crystal & symmetry & functional & mean interband ε2 from 800 to 2500 nm \\
\hline
V$_{2}$CoRh & No. 123 & DFT-r2SCAN & 40 \\
LaY$_{2}$Ni$_{2}$B$_{2}$N$_{3}$ & No. 139 & DFT-r2SCAN & 11 \\
LaTaIr$_{2}$Al & No. 119 & DFT-r2SCAN & 35 \\
CaLa$_{2}$Bi$_{3}$ & No. 71 & r2SCAN+rVV10 & 14 \\
Rh3Ge2 & P-3m1 & DFT-r2SCAN & 18 \\
YZrIn$_{6}$ & No. 123 & DFT-r2SCAN & 34 \\
Ca$_{2}$NbNi$_{3}$As$_{4}$ & No. 115 & DFT-r2SCAN & 18 \\
Nd3Pt7Sb4 & C2/m & DFT-r2SCAN & 27 \\
SrMg2RhGa & P4/mmm & DFT-r2SCAN & 9.4 \\
Zr$_{8}$Co$_{2}$Pt & No. 12 & DFT-r2SCAN & 48 \\
NiSn & P63/mmc & DFT-r2SCAN & 19 \\
Co4ZnGa11 & P2/m & DFT-r2SCAN & 18 \\
HfNiCuAl & No. 187 & DFT-r2SCAN & 31 \\
Ho$_{5}$Si$_{3}$C & No. 193 & DFT-r2SCAN & 22 \\
Sc3Zr3CuTe2 & P-62m & DFT-r2SCAN & 29 \\
YSc$_{2}$RhPd$_{2}$Sn$_{3}$ & No. 38 & DFT-r2SCAN & 14 \\
NbCo$_{5}$ & No. 65 & DFT-r2SCAN & 47 \\
Mg$_{2}$TaPt$_{9}$ & No. 123 & DFT-r2SCAN & 32 \\
Ti$_{3}$Cu$_{4}$In$_{2}$ & No. 164 & DFT-r2SCAN & 27 \\
TaRh$_{3}$ & No. 166 & DFT-r2SCAN & 40 \\
Pt3Cu2 & R-3m & DFT-r2SCAN & 45 \\
CaAu$_{2}$BiSb & No. 11 & r2SCAN+rVV10 & 32 \\
Sc2CuIn & P4/mmm & DFT-r2SCAN & 16 \\
Y$_{4}$RuPd$_{2}$ & No. 166 & DFT-r2SCAN & 37 \\
Nb$_{6}$MoRu$_{5}$ & No. 71 & DFT-r2SCAN & 50 \\
Nb$_{8}$C$_{2}$N & No. 12 & DFT-r2SCAN & 43 \\
Ti3Ir3Ge2Si & P-62m & DFT-r2SCAN & 30 \\
CaLa$_{4}$Te$_{5}$ & No. 87 & r2SCAN+rVV10 & 5.1 \\
Ac$_{2}$IrBr & No. 166 & r2SCAN+rVV10 & 18 \\
Ti$_{4}$CrAl$_{3}$ & No. 123 & DFT-r2SCAN & 33 \\
TbPd2Ge & Pnma & DFT-r2SCAN & 31 \\
Y$_{4}$Bi$_{2}$AsS & No. 10 & r2SCAN+rVV10 & 4.8 \\